Computed values

- Ca3N2 (calcium nitride) (C2/m), (20-1) facet: r²SCAN ionisation energy 2.15 eV
- (BF3)(PF3) (P212121), (100) surface: r²SCAN+rVV10 ionisation energy 8.26 eV
- hafnon (hafnium silicate), (100) facet: r²SCAN ionisation energy 7.79 eV
- KBaBiUO7(110) surface (Ama2): r²SCAN ionisation energy 6.02 eV
- KAcS2(100) surface (I4_1/amd): r²SCAN+rVV10 ionisation energy 4.79 eV
- MnCuAs (copper manganese arsenide) (Pnma), (210) facet: r²SCAN ionisation energy 4.42 eV
- GeSi (R-3m), (10-14) surface: r²SCAN ionisation energy 4.97 eV
- Cu2CdSiS4(001) surface (I-42m): r²SCAN ionisation energy 5.11 eV
- LaNbO4 (Cmc21), (010) surface: r²SCAN ionisation energy 6.51 eV
- Ba2Ca2Zn3As3F5(0001) surface (R-3m): r²SCAN ionisation energy 2.27 eV
- Ce3Be3Al2O12 (Ia-3d), (110) surface: r²SCAN ionisation energy 6.27 eV
- MgPtO3 (R-3), (0001) surface: r²SCAN ionisation energy 5.86 eV
- PbO (lead(II) oxide) (Ibam), (100) facet: r²SCAN ionisation energy 4.92 eV
- SrGe(BO3)2(10-14) surface (R-3): r²SCAN ionisation energy 6.59 eV
- K2Ge2O3(100) surface (I2_13): r²SCAN ionisation energy 2.50 eV
- Lu2Ge2O7 (lutetium pyrogermanate) (C2/m), (110) facet: r²SCAN ionisation energy 7.09 eV